Within r2SCAN+rVV10, one V atom on free-standing monolayer h-BN with a four-atom hole (one N and its three neighbours) whose 6 rim atoms each carry one H (at the transition state for passing through) is found to have a shortest V–H interatomic distance of 2.19 Å.